{"compound": "Ti4MoN5", "space_group": "C2/m", "system": "(100) surface, 17.2 Å film", "method": "DFT (PBEsol)", "mean NN distance [Å]": 2.029, "z_max − z_min of the slab's atomic positions [Å]": 16.03, "closest atom–atom distance [Å]": 1.884}
{"compound": "Sc2Ge2S5", "space_group": "P-3m1", "system": "sheet, 2 layers", "method": "rev-vdW-DF2", "energy of cleavage [J m-2]": 0.3}
{"compound": "Li2VAlO4", "space_group": "Pmmn", "system": "(100) surface, 10.1 Å film", "method": "r2SCAN+D3(BJ)-ATM", "remark": "doubtful: it includes the strain energy of another functional's geometry", "surface formation energy [J m-2]": 0.9}
{"compound": "Al7Ga (11-20) surface", "space_group": "R-3m", "system": "slab thickness = 5.5 Å", "method": "PET-MAD-S 1.6 (machine-learned potential)", "surface formation energy [J m-2]": 0.9}
{"compound": "GeBi2Se4", "space_group": "R3m", "method": "r2SCAN+rVV10", "unit-cell parameter a [Å]": 4.072, "c [Å]": 39.94}
{"compound": "Bi2YSbS6", "space_group": "Cm", "system": "ultrathin sheet, 1L", "method": "vdW-DF-C09", "remark": "doubtful", "EA [eV]": 4.8}
{"compound": "TiO2 (010) surface", "space_group": "Pnma", "system": "slab thickness = 7.5 Å", "method": "HSE06 hybrid DFT", "computed min. direct gap [eV]": 4.795, "measured": "bulk TiO2 (anatase, I41/amd): smallest direct gap 3.5 eV"}
{"compound": "β-GaS", "space_group": "P63/mmc", "system": "sheet, 1 layer", "method": "DFT-LDA", "remark": "doubtful", "hole effective mass (harmonic mean over directions) [m0]": 3.150}
{"compound": "stishovite (SiO2)", "space_group": "P42/mnm", "system": "(110) surface, 8.9 Å film", "method": "r2SCAN meta-GGA", "EA [eV]": 3.7, "measured": "SiO2 (amorphous): electron affinity 0.9 eV (298 K)"}
{"compound": "InSn4Sb3Se10", "space_group": "Pm", "method": "DFT (PBEsol)", "crystal density [g cm⁻³]": 5.928, "mean NN distance [Å]": 2.762, "unit-cell parameter a [Å]": 9.138, "unit-cell parameter b [Å]": 5.822, "c [Å]": 9.187, "conventional unit cell angle β [degrees]": 90.41}
{"compound": "SiGe (11-20) surface", "space_group": "P-3m1", "system": "H-capped slab of thickness 11.9 Å", "method": "DFT-LDA", "EA [eV]": 3.8}
{"compound": "SnLi2F6 (10-10) surface", "space_group": "P-31m", "system": "slab thickness = 8.7 Å", "method": "DFT (PBEsol)", "EA [eV]": 3.3}
{"compound": "HfN", "space_group": "P6_3/mmc", "method": "DFT (PBEsol)", "remark": "doubtful", "mean Fermi speed [10⁵ m/s]": 5.093}
{"compound": "Mo4Se3Te5", "space_group": "Pm", "system": "Bi-for-Mo substitution (site 3 of 4), 1 in every 8 substituted", "method": "rVV10", "average DOS within approximately ±0.4 eV of the Fermi level [states/eV per atom]": 0.461}
{"compound": "SnHgTi2", "system": "(110) slab, t_film ≈ 7 Å, surface ∥ parent {101}_tet", "method": "DFT (PBEsol)", "unit-cell parameter a [Å]": 5.103, "unit-cell parameter b [Å]": 5.887, "mean NN distance [Å]": 2.843, "vertical distance between the top and bottom atoms [Å]": 5.475}
{"compound": "Hf2CN (010) surface", "space_group": "Pmmn", "system": "slab thickness = 6.9 Å", "method": "SevenNet-0 (machine-learned potential)", "surface formation energy [J m-2]": 1.5}